Within DFT-PBEsol, Br incorporated on the Se sublattice (site 3 of 5) in Cd₃Hg₃SSe₅ [P3m1, No. 156] (1 of 15 replaced) is found to have an energy of substitution of 0.1 eV.
Within DFT-PBE, SrLaGaO₄(1 0 0) [I4mm, No. 107] (film thickness 5.8 Å) is found to have an electron affinity (EA) of 1.8 eV.
Within DFT-PBE, the (11-20) surface of α-Ti [P63/mmc] (7.3 Å film) (remark: doubtful) is found to have an electronic density of states near the Fermi level (within about 0.2 eV) of 1.127 states/eV per atom.
Within HSEsol, Ba₂FeNbO₆ [P4/mmm, No. 123] (remark: not the ground state) is found to have a largest atomic spin magnetic moment of 4.038 Bohr magnetons.
Sc5InN6 [Cmmm] was studied in MACE-MPA-0 (machine-learned potential), where its volume per atom equals 12 Å3/atom.
Tl₂ZnI₃Cl [P2₁, No. 4] was studied in SCAN (remark: doubtful: it includes the strain energy of another functional's geometry), where its ΔH_mix relative to Tl₂ZnI₄ (P21) and Tl₂ZnCl₄ (P21) equals 6.001 meV/atom.
Within DFT-PBE, MnP-type PdSi(1 0 0) (film thickness 11.1 Å) is found to have a work function φ of 4.8 eV.
Within DFT-PBE, the (100) surface of PtPdSi2 [Pmn21] (3.6 Å film) is found to have a surface energy of 1.1 J m-2.
As incorporated on the Se sublattice (site 3 of 3) in ordered TaS₀.₅Se₁.₅ [P3m1, No. 156] (1 of 12 replaced) was studied in DFT (LDA) (remark: doubtful), where its electronic density of states near the Fermi level (within about 0.4 eV) equals 0.654 states/eV per atom.
GeSiC [P3m1, No. 156] was studied in PET-OMat-S (machine-learned potential), where its volume per atom equals 14 Å3/atom.
Within DFT-PBEsol, Bi incorporated on the Zr sublattice in Pb₂ZrTiO₆ [P4mm, No. 99] (1 of 4 replaced) is found to have an energy of substitution of 8.3 eV.
Si incorporated on the B sublattice in Al₃BN₄ [Cmc2₁, No. 36] (1 of 8 replaced) was studied in DFT-PBE, where its lattice parameter a equals 6.056 Å, its cell length b equals 10.47 Å, its c-axis length equals 4.784 Å, its mean distance between the dopant and its 4 nearest neighbours equals 1.777 Å and its volume change per atom equals 1.365 %.
Within PET-MAD-S 1.6 (machine-learned potential), cubic ZrC(1 1 0) (film thickness 8.3 Å) is found to have a surface energy of 3.5 J m-2. When ZrC (Fm-3m) is measured, the mean surface energy is 0.9 J/m².
Na3LiC2O6 [Cm] was studied in DFT-PBE (remark: doubtful: it includes the strain energy of another functional's geometry), where its ΔH_mix relative to Na₂CO₃ (C2/m) and Li₂CO₃ (C2/m) equals 18.79 meV/atom.
Within DFT-PBE, NiAl₂(0 0 1) [Immm, No. 71] (film thickness 4.0 Å) is found to have a theoretical band gap E_g of 0.0 eV.
A two-dimensional crystal of TiBr₃ [R-3, No. 148] (thickness 1 layer) was studied in DFT (r2SCAN), where its electron affinity (EA) equals 5.0 eV.
Within r2SCAN+rVV10, Al₄P₂AsSb(11-20) [R3m, No. 160] (film thickness 6.0 Å) is found to have a theoretical band gap E_g of 0.3 eV.
Within PBE+D3(BJ), Hf₂SiGeTe₈ [Cm, No. 8] is found to have a mean bond length at the Ge site for 4-fold coordination of 2.713 Å and a mean bond length at the Si site for 4-fold coordination of 2.657 Å.
Zr₃Si₃N₈ [R-3m, No. 166] was studied in rSCAN (remark: doubtful: it includes the strain energy of another functional's geometry), where its E_form equals -1.1 eV/atom.
Within DFT-PBE, the (110) surface of Ge2Si3 [C2/m] (7.7 Å film, hydrogen-capped) is found to have an E_vac − E_VBM of 4.8 eV.
Within WC, orthorhombic NiGe(1 0 0) [Pnma, No. 62] (film thickness 10.6 Å) is found to have an electronic density of states near the Fermi level (within about 0.2 eV) of 0.448 states/eV per atom.
A (10-10) film of YAuSn (about 8 Å thick, with Ga for the outermost Sn) was studied in DFT-PBE, where its average nearest-neighbour interatomic distance equals 2.788 Å, its distance between the outermost atomic planes equals 7.157 Å and its nearest-neighbour separation between a substitutional atom and the host film equals 2.546 Å.
In₂ScGaAl₄N₈ [Cm, No. 8] was studied in mBJ (remark: doubtful), where its directionally averaged hole effective mass (harmonic mean) equals 0.993 m_0.
Within SevenNet-0+D3(BJ) (machine-learned potential), a neutral B interstitial in GaBSb₂ [P-4m2, No. 115] (64-atom supercell, referenced to the pure elements) is found to have an E_f of 2.1 eV.